DFT results

Calculations on mercury indium selenide (Hg2InSe) in C2/m with DFT (PBEsol) (remark: without LO-TO splitting) yield a maximum zone-center phonon frequency (no LO-TO splitting) of 195 1/cm.
Calculations on scandium titanium copper oxide (Sc11Ti2Cu13O26) in P-1 (dopants close together) with r2SCAN meta-GGA (remark: doubtful: the cells may differ in a second way, such as a distortion that only some of them made, so their differences needn't come from the stated change) yield a binding energy E_b of the defect pair (negative for attraction) of -0.604 eV.
With HSE06 hybrid DFT, we obtain for the In-Sn-Bi compound InSnBi in P3m1 a DOS near E_F (about ±0.4 eV) of 0.475 states/eV per atom.
Calculations on the (001) surface of cobalt chromium phosphide (CoCrP2) in P21/m (5.8 Å thick film) with DFT-LDA yield a work function Φ of 5.46 eV.
Calculations on AuAgCs2Cl2Br4 in I4/mmm with HSE06 hybrid DFT yield a calculated largest spacing between adjacent energy levels near the Fermi level of 1.689 eV and a calculated energy separation between the highest filled and lowest empty states of 1.284 eV.
With DFT (PBEsol), we obtain for the Pt-Pd-Bi compound Pt2Pd8Bi in C2/m a ΔE_f of -0.11 eV/atom.
With HSE06 hybrid DFT, we obtain for the (110) surface of Cd2SSe in I-42d (4.2 Å film) a calculated band-gap energy of 2.91 eV.
Calculations on the (001) surface of potassium palladium telluride (K2Pd3Te4) in Fmmm (13.5 Å thick film) with r2SCAN meta-GGA yield an electron affinity of 3.07 eV.